At the DFT (r2SCAN) level, Cu8Zn3 (No. 12) shows a real relative permittivity (n² − k²) at 633 nm of -16 and an imaginary permittivity ε″ at 633 nm of 2.1.